{"formula": "Σ29 (423)[11-2] symmetric tilt grain boundary in bcc Nb", "xc": "r²SCAN", "d_min(Nb-Nb) [Å]": 2.51}